First-principles data

Crystal; Symmetry; Theory; Density of states within about 0.4 eV of the Fermi level [states/eV per atom]
Au2Pd9Nb; I4/mmm; TM; 0.910